First-principles data

compound; symmetry; system; observed; functional; computed band gap [eV]
rhombohedral Po2Bi2S; R-3m; freestanding sheet, 2 layers; -; HSEsol; 0.68
tetragonal AuAl intermetallic; I4/mcm; (1 0 1) surface plane, 10.5 Å film; bulk AuAl (phase not stated): band gap 0 eV (metallic, no gap); DFT-r2SCAN; 0.00
orthorhombic cesium lithium antimonide Cs2LiSb (0 1 0); Cmcm; 8.7 Å film; -; DFT-HSE06; 0.66
Ag3Te; I4/mmm; (100) surface, 10.7 Å film; -; DFT-HSE06; 0.00
ZrRhAs; F-43m; (110) surface, 6.4 Å film; -; HLE17; 0.00
monoclinic RuCo2Ni2 intermetallic; C2/m; (1 0 0) surface plane, 3.6 Å film; -; PBEsol+DMFT; 0.00
Ta2AlC MAX phase (11-20); -; 6.1 Å film; bulk Ta2AlC (211 MAX phase, P63/mmc): band gap 0 eV (a metal, no gap); DFT-HSE06; 0.00
orthorhombic MgScNi intermetallic; Cmcm; (0 0 1) surface plane, 9.4 Å film; -; HSEsol; 0.00